Simulation summary

FeAlGaF₉ (No. 156); PBE (remark: doubtful); electron effective mass: 6.44 mₑ
SnSiS₂Se₂ (No. 5); PBEsol (remark: doubtful); electron effective mass: 0.31 mₑ
K₃SbSe₄ (No. 161); r2SCAN; electron effective mass: 0.74 mₑ
CuTe₂Cl (No. 14), 2D sheet, number of layers: 2; LDA; electron effective mass: 2.72 mₑ
WMo₃S₈ (No. 25); r2SCAN (remark: doubtful); electron effective mass: 0.72 mₑ
GeSi₅N₈ (No. 6); PBE; electron effective mass: 0.47 mₑ
Cs₄Te₅Se (No. 8); PW91; electron effective mass: 0.44 mₑ
InGaSe2 (Cm); PBE+D3(BJ); electron effective mass: 0.09 mₑ
BiSbSe2Te (R3m), sheet, 1 layer; rVV10; electron effective mass: 0.09 mₑ
Na3LiS4 (P-6m2); LDA; electron effective mass: 0.39 mₑ
In₃Ga₃Se₄Te₂ (No. 8); revTPSS; electron effective mass: 0.09 mₑ
ZrTiCl8 (P2); LDA; electron effective mass: 4.31 mₑ
Sb₂SeSI₂ (No. 26); PBE+D3; electron effective mass: 0.32 mₑ
Cd₄ZnS₃Se₂ (No. 8); PBEsol; electron effective mass: 0.09 mₑ
KRbLa₂Sn₄O₁₂ (No. 139); vdW-DF; electron effective mass: 0.17 mₑ
KGeI₃ (No. 160); PBEsol; electron effective mass: 0.21 mₑ
La₃YO₄I₄ (No. 107); PBE+D3(BJ); electron effective mass: 0.88 mₑ
GeSb₂Se₂Te₂ (No. 160); rev-vdW-DF2 (remark: doubtful); electron effective mass: 0.13 mₑ
TiSiN₂O (No. 8); PBEsol; electron effective mass: 1.67 mₑ
K₄Na₄O₂I₃Cl (No. 38); PBEsol (remark: doubtful: it relaxed to a cell whose proportions differ from the given one's by over 8%); electron effective mass: 0.33 mₑ
GaAl₄As₄P (No. 82); PBEsol (remark: doubtful); electron effective mass: 0.32 mₑ
BiSbS₃ (No. 8), 2D sheet, number of layers: 2; LDA; electron effective mass: 0.41 mₑ
HgZn₇S₈ (No. 6); GLLB-SC; electron effective mass: 0.19 mₑ
ScInAl₂Zn₂O₈ (No. 6); WC; electron effective mass: 0.31 mₑ